Computed values

We ran rev-vdW-DF2 on the band of the antisymmetric N-H stretch of weakly hydrogen-bonded NH2 bonded to Si (3 modes per cell) at the reacting site before the step N-H* + Ru(EtCp)(dmpd) → N-Ru(EtCp)* + Hdmpd (dmpd = 2,4-dimethylpentadienyl) on β-Si3N4(0001) with 6.0 NH2 and 6.0 NH per nm² (1.5 nm² cell) (remark: such values missed their lab check in r2SCAN+rVV10) and found that its mean harmonic wavenumber weighted by IR intensity is 3491 cm-1. When Cd on In's site next to P on In's site in zinc-blende InP (F-43m) (charge -1, C1 symmetry, local vibrational mode: the 6th highest of 10, mostly of atoms other than the defect's P, in a phonon gap) is calculated with r2SCAN (remark: its lab check passed, but had no case like this), the harmonic vibrational frequency is 268 cm-1. When the band of the rock of CH3 bonded to C (the 3rd highest in wavenumber of 4 such; 2 modes per cell) at the reacting site after the step ZnEt2 → ZnEt* + Et* on uncovered (0001) face of ruthenium (supercell cross-section 1.0 nm²) is calculated with r2SCAN+rVV10 (remark: such values missed their lab check in r2SCAN+rVV10; the product may have lower forms), the mean harmonic wavenumber weighted by IR intensity is 994 cm-1 and the harmonic wavenumber after deuteration (H → D) is 752 cm-1. When Mg incorporated on the Zr sublattice adjacent to N incorporated on the O sublattice in monoclinic ZrO2 (charge +3, at a 3-fold site of O, C1 symmetry, local vibrational mode: the 2nd highest of 3, mainly a stretch of O-N) is calculated with RPBE at r2SCAN's lattice (remark: its lab check passed, but had no case like this), the harmonic vibrational frequency is 1163 cm-1. When a gain peak (mostly the antisymmetric N-C stretch of CH3 bonded to N) in the infrared difference spectrum (after less before, reacting groups only, field normal to the surface, 20 cm-1 line width) of the step Hf(NMe2)4 → Hf(NMe2)3* + NMe2* on uncovered (111) face of iridium (supercell cross-section 1.0 nm²) is calculated with r2SCAN+rVV10 (remark: such values missed their lab check in r2SCAN+rVV10; the product may have lower forms), the harmonic frequency is 1168 cm-1. We ran HSE06 at r2SCAN's lattice on N on O's site next to a vacancy of La in hexagonal La2O3 (P-3m1) (charge +4, at a 4-fold site of O, C1 symmetry, local vibrational mode: the 3rd highest of 6, mostly of atoms other than the defect's N) (remark: its lab check passed, but had no case like this) and found that its harmonic vibrational frequency is 1140 cm-1. We ran r2SCAN+rVV10 on the band of the twist of SiH2 bonded to two Ge (one mode per cell) at the reacting site before the step SiH2* → SiH* + H* (bridging neighbouring atoms of two dimers in one row (Ge and Ge)) on otherwise clean Si(001)-(2×1) surface (supercell cross-section 2.4 nm²) and found that its harmonic frequency is 576 cm-1 and its harmonic wavenumber after deuteration (H → D) is 410 cm-1. When a gain peak (mostly the C-O stretch of O bonded to C and two Mo; the lower in wavenumber of 2 such) in the infrared difference spectrum (after less before, reacting groups only, field normal to the surface, 20 cm-1 line width) of the step CoCp(CO)2 → Co(C5H5)(CO)* + CO* on bare Mo(110) (1.1 nm² cell) is calculated with r2SCAN+rVV10 (remark: such values missed their lab check in r2SCAN+rVV10; the product may have lower forms), the harmonic frequency is 1120 cm-1. When the band of the antisymmetric deformation of CH3 bonded to N (3 modes per cell) at the reacting site after the step SiMe3(NMe2) → SiMe3* + NMe2* on bare InAs(110) (supercell cross-section 1.6 nm²) is calculated with rev-vdW-DF2 (remark: the product may have lower forms), the mean harmonic wavenumber weighted by IR intensity is 1438 cm-1. When Mg incorporated on the Si sublattice adjacent to P incorporated on the C sublattice in 4H-SiC (P63mc) (4H polytype, charge 0, Cs but nearly C3v symmetry, local vibrational mode: the 3rd highest of 4, mostly of atoms other than the defect's Mg, in a phonon gap) is calculated with r2SCAN (remark: its lab check passed, but had no case like this), the harmonic vibrational frequency is 703 cm-1 and the harmonic frequency with ¹³C replacing one ¹²C atom 2.52 Å from the defect's Mg is 684 cm-1. When the band of the symmetric In-O stretch of OH bonded to three In (mixed with the In-O stretch of OH bonded to Hf and In; one mode per cell) at the reacting site after the step O-H* + HfCl4 → O-HfCl3* + HCl on hydroxylated cubic bixbyite In2O3(111) at a bridging OH coverage of 3.4 per nm² (supercell cross-section 1.8 nm²) is calculated with r2SCAN+rVV10 (remark: such values missed their lab check in r2SCAN+rVV10; the product may have lower forms; less sure, as it couples to atoms that were held), the harmonic frequency is 396 cm-1 and the harmonic wavenumber after deuteration (H → D) is 382 cm-1. We ran r2SCAN+rVV10 on the band of the bend of CH bonded to two C and Zr (the 2nd highest in wavenumber of 6 such; one mode per cell) at the reacting site after the step O-SiMe3* + ZrCp(NMe2)3 → O-Zr(C5H5)(NMe2)2* + SiMe3(NMe2) (earlier: SiMe3(NMe2) binds at O-H and loses NMe2 as HNMe2) on OH-terminated α-cristobalite SiO2(101) with 4.9 single Si-OH groups per nm² (supercell cross-section 1.6 nm²) (remark: such values missed their lab check in r2SCAN+rVV10; the product may have lower forms) and found that its harmonic frequency is 1288 cm-1 and its harmonic wavenumber after deuteration (H → D) is 1009 cm-1.